{"formula": "MoSe2", "case": "vanadium-for-Mo substitution in a sheet, V doping level: 25%", "xc": "LDA", "remark": "doubtful: the moment doesn't fit the electron count, so bands are partly filled on this k-mesh", "total spin magnetic moment of the cell [μ_B]": 0.520, "largest local magnetic moment (spin contribution) [μ_B]": 0.268}
{"formula": "SiO2", "sg": "I-4m2", "case": "Bi-for-Si substitution (site 2 of 2), Bi doping level: 10%", "xc": "AM05", "total spin magnetic moment of the cell [μ_B]": 1, "largest local magnetic moment (spin contribution) [μ_B]": 0.297}